r2SCAN+rVV10 run on tetragonal rubidium platinum silicide RbPt4Si4 (space group I4/m) finished: magnetization M = 0.00 μB/atom
DFT-r2SCAN run on tetragonal strontium gallium sulfide SrGa2S4 (space group I-4) finished: magnetization M = 0.00 μB/atom
vdW-DF3-opt2 run on trigonal TaSeS (space group P3m1) finished: magnetization M = 0.00 μB/atom
DFT-r2SCAN run on hexagonal LuPdSn intermetallic (space group P-62m) finished: magnetization M = 0.00 μB/atom
DFT-r2SCAN run on monoclinic lithium beryllium oxide Li6BeO4 (space group C2/c) finished: magnetization M = 0.00 μB/atom
DFT-r2SCAN run on hexagonal lithium sulfide Li3S (space group P63/m) finished: magnetization M = 0.00 μB/atom
DFT-r2SCAN run on orthorhombic NiCuSn2 intermetallic (space group Pmma) finished: magnetization M = 0.00 μB/atom
DFT-r2SCAN run on monoclinic bismuth tantalum oxide BiTaO4 (space group P21/c) finished: magnetization M = 0.00 μB/atom
DFT-r2SCAN run on monoclinic barium tantalum nitride Ba2TaN3 (space group C2/c) finished: magnetization M = 0.00 μB/atom
r2SCAN+rVV10 run on tetragonal NaAlSiTe4 (space group I-4) finished: magnetization M = 0.00 μB/atom
DFT-r2SCAN run on zircon-type ScVO4 (space group I41/amd) finished: magnetization M = 0.00 μB/atom
DFT-r2SCAN run on orthorhombic lanthanum lutetium scandium oxide LaLuSc2O6 (space group Pmc21) finished: magnetization M = 0.00 μB/atom